{"formula": "CaLaAg4Ge4", "sg": "C2/m", "xc": "DFT-PBE", "ρ_calc [g/cm^3]": 7.066, "nearest-neighbor distance averaged over all atoms [Å]": 2.715, "cell length a [Å]": 11.88, "cell parameter along the b axis [Å]": 4.384, "c-axis length [Å]": 8.738, "β angle of the conventional unit cell [degrees]": 111.5}
{"formula": "Ce2TiO6", "sg": "P-3m1", "xc": "DFT-PBEsol", "ρ_calc [g/cm^3]": 6.619, "nearest-neighbor distance averaged over all atoms [Å]": 2.160, "cell length a [Å]": 3.757, "c-axis length [Å]": 8.701, "average distance from the Ti site to its 8 nearest neighbors [Å]": 2.153}